DFT results

r²SCAN+SOC gives the (11-20) surface of MgZn₃SSe₃ [P3m1, trigonal] (4.0 Å film) (remark: doubtful: it includes the strain energy of another functional's geometry) a surface energy per unit area of 0.3 J m⁻². PBEsol gives the (100) surface of ZrMoSi [Pnma] (3.5 Å film) a surface energy per unit area of 2.8 J m⁻². r²SCAN+D3(BJ) gives the (100) surface of NaCuZrTe₃ [Pnma, orthorhombic] (14.7 Å film) a surface energy per unit area of 0.3 J m⁻². r²SCAN+SOC gives the (110) surface of MgZrRhIn [F-43m, cubic] (11.6 Å film) a surface energy per unit area of 1.5 J m⁻². optB88-vdW predicts that the (11-20) surface of VW₂CN₂ [P-6m2, hexagonal] (4.3 Å film) (remark: doubtful: it includes the strain energy of another functional's geometry) has a surface energy per unit area of 3.6 J m⁻². PBEsol predicts that the (110) surface of Ca₄Mg [P-42₁c, tetragonal] (14.9 Å film) has a surface energy per unit area of 0.4 J m⁻². r²SCAN+SOC gives the (110) surface of B2 VRu [Pm-3m, cubic] (12.6 Å film) a surface energy per unit area of 2.5 J m⁻². optPBE-vdW gives the (11-20) surface of Na2TaVSe4 [P-6m2] (8.6 Å film) (remark: doubtful: it includes the strain energy of another functional's geometry) a surface energy per unit area of 0.9 J m⁻². MACE-MPA-0 (machine-learned potential) predicts that the (111) surface of Cs₂TcBr₆ [Fm-3m, cubic] (12.1 Å film) has a surface energy per unit area of 0.1 J m⁻². MACE-MPA-0 (machine-learned potential) gives the (100) surface of zircon-type TmVO₄ (7.1 Å film) a surface energy per unit area of 0.6 J m⁻². r2SCAN predicts that the (100) surface of ScNi2Ge2 [I4/mmm] (5.8 Å film) has a surface energy per unit area of 1.7 J m⁻². PBEsol gives the (001) surface of RuRh₄ [I4/m, tetragonal] (7.5 Å film) a surface energy per unit area of 3.0 J m⁻². PBEsol predicts that the (001) surface of CaRhP [P2₁3, cubic] (9.2 Å film) has a surface energy per unit area of 1.4 J m⁻². WC predicts that the (001) surface of NbVB [I4/mmm, tetragonal] (6.5 Å film) (remark: doubtful: it includes the strain energy of another functional's geometry) has a surface energy per unit area of 3.1 J m⁻². PBEsol+D3(BJ) gives the (010) surface of InAlPSb [Cc, monoclinic] (12.7 Å film) (remark: doubtful: it includes the strain energy of another functional's geometry) a surface energy per unit area of 0.9 J m⁻². r²SCAN+SOC gives the (100) surface of CdC₄N₂H₄Cl₂ [C2/m, monoclinic] (11.5 Å film) a surface energy per unit area of 0.1 J m⁻².